r2SCAN on HSE06 geometries predicts that C on Si's site next to S on C's site in 4H-SiC (P63mc) (4H polytype, charge +1, spin 1/2, on the hexagonal site of C and the quasi-cubic site of Si, about Cs symmetry, nucleus: C with 3 C at 1.56 to 1.58 Å, part of the defect and with the most spin) (remark: in a test radical the isotropic part was over 25% off the all-electron value) has a ¹³C Fermi contact term a of 160 MHz and a ¹³C anisotropic hyperfine parameter b (A∥ = a + 2b) of 63.7 MHz. DD-PBE0 on HSE06 geometries gives Be on C's site next to Mg on C's site in C (Fd-3m) (charge 0, spin 1, about C3v symmetry, nucleus: C with 4 C at 1.49 to 1.55 Å, 1.49 Å from the atom with the most spin, mean of 3 alike) a ¹³C Fermi contact term a of -7.57 MHz, a ¹³C anisotropic hyperfine parameter b (A∥ = a + 2b) of 0.75 MHz and a spin density integrated over the atom's Voronoi cell of -0.002 electrons.